Calculated properties

We ran DFT (r2SCAN) on Al on Si's site next to a vacancy of C in 4H-SiC (P63mc) (on the hexagonal site of C and the quasi-cubic site of Si, net spin 1 μB at charge 0 and 0 μB at charge -1) (remark: the spin is unsure; such energies were too low in their lab check) and found that its E$_{em}$ for electron capture at q = 0 (vertical, if radiative) is 0.08 eV, its vertical excitation energy from the defect level to the CBM, initial charge state -1 is 1.07 eV, its vertical photoluminescence energy for hole capture at charge -1 is 1.54 eV and its E$_{abs}$ for hole photoemission to the valence band from q = 0 (vertical) is 2.53 eV.